| Formula | System | Theory | Remark | Result |
|---|---|---|---|---|
| Cu(111) (clean surface) | reaction AlEt3 → AlEt2* + Et* (AlEt3 = triethylaluminium) at a full inhibitor layer of aniline (bound by aniline → C6H6N* + ½ H2; 5.4 per nm²), less one molecule per cell,, in-plane cell area 1.48 nm², pressure of the gas 10 Pa | transition-state theory on r²SCAN+rVV10 | not checked against measurements; from a constrained structure, not a true saddle; the final products' energy is unknown; with estimated vibrations | log10 of the net rate per site in s⁻¹, ignoring competing reactions (150 °C) -29.5; log10 of the net rate per site in s⁻¹, ignoring competing reactions (250 °C) -24.2; log10 of the net rate per site in s⁻¹, ignoring competing reactions (350 °C) -20.6 |
| amorphous HfO2 with 6.7 OH/nm² | reaction [C6H4FN]H* + Hf(NMe2)4 → [C6H4FN]Hf(NMe2)3* + HNMe2 (Hf(NMe2)4 = tetrakis(dimethylamido)hafnium) at a full inhibitor layer of FC6H4NH2 (bound by FC6H4NH2 + OH* → C6H5NF* + H2O; 3.3 per nm²), in-plane cell area 1.19 nm², pressure of the gas 10 Pa | transition-state theory on ωB97M-V//r²SCAN+rVV10 | not checked against measurements; an unconfirmed saddle; one patch of a glass that a learned potential made; other bonds change too; with estimated vibrations | log10 of the net rate per site in s⁻¹, ignoring competing reactions (150 °C) -11.3; log10 of the net rate per site in s⁻¹, ignoring competing reactions (250 °C) -10.6; log10 of the net rate per site in s⁻¹, ignoring competing reactions (350 °C) -10.0 |
| methyl-functionalized amorphous SiO2 (model of SiOCH) with 2.8 Si-CH3/nm² and 1.4 OH/nm² | reaction O-H* + Co(iPr-amd)2 → O-Co(iPr-amd)* + HiPr-amd (Co(iPr-amd)2 = bis(N,N'-diisopropylacetamidinato)cobalt), in-plane cell area 1.45 nm², pressure of the gas 10 Pa | transition-state theory on HSE06-D3(BJ)//r²SCAN+rVV10 | r2SCAN+rVV10 missed its lab check on sticking probabilities; one patch of a glass that a learned potential made; the slab may have a lower form | log10 of the net rate per site in s⁻¹, ignoring competing reactions (150 °C) 4.1; log10 of the net rate per site in s⁻¹, ignoring competing reactions (250 °C) 4.0; log10 of the net rate per site in s⁻¹, ignoring competing reactions (350 °C) 3.3; log10 of the net rate per site in s⁻¹, ignoring competing reactions (450 °C) 2.3 |
| clean TiN(100) | reaction Mo(CO)6 → Mo(CO)5* + CO* at a full inhibitor layer of methanesulfonic acid (bound by MeSO3H → CH3SO3* + ½ H2; 5.6 per nm²), less one molecule per cell,, in-plane cell area 1.78 nm², pressure of the gas 10 Pa | transition-state theory on r²SCAN+rVV10 | not checked against measurements; a surface atom is drawn up, over an unknown barrier; from a constrained structure, not a true saddle; its electronic state is in doubt; the final products' energy is unknown; with estimated vibrations | log10 of the net rate per site in s⁻¹, ignoring competing reactions (150 °C) -40.7; log10 of the net rate per site in s⁻¹, ignoring competing reactions (250 °C) -33.3; log10 of the net rate per site in s⁻¹, ignoring competing reactions (350 °C) -28.3 |
| W(110) (clean surface) | reaction CoCp2 → C10H9Co* + H* (by C-H scission; CoCp2 = bis(cyclopentadienyl)cobalt), in-plane cell area 1.13 nm², pressure of the gas 10 Pa | transition-state theory on optB88-vdW//r²SCAN+rVV10 | r2SCAN+rVV10 missed its lab check on sticking probabilities; the adsorbed molecule has a nearly broken bond | log10 of the net rate per site in s⁻¹, ignoring competing reactions (150 °C) 4.3; log10 of the net rate per site in s⁻¹, ignoring competing reactions (250 °C) 4.2; log10 of the net rate per site in s⁻¹, ignoring competing reactions (350 °C) 4.2; log10 of the net rate per site in s⁻¹, ignoring competing reactions (450 °C) 4.2 |
| Ru(0001) (clean surface) | reaction Ru(tmm)(CO)3 → C7H5O3Ru* + H* (by C-H scission; Ru(tmm)(CO)3 = tricarbonyl(trimethylenemethane)ruthenium) at a full inhibitor layer of diethyl disulfide (bound by Et2S2 → 2 C2H5S*; 2.5 per nm²), in-plane cell area 1.57 nm², pressure of the gas 10 Pa | transition-state theory on optB88-vdW//r²SCAN+rVV10 | not checked against measurements; an unconfirmed saddle; assumes that the H is carried off; the inhibitors move aside, over an unknown barrier; with estimated vibrations | log10 of the net rate per site in s⁻¹, ignoring competing reactions (150 °C) -7.0; log10 of the net rate per site in s⁻¹, ignoring competing reactions (250 °C) -5.9; log10 of the net rate per site in s⁻¹, ignoring competing reactions (350 °C) -5.1 |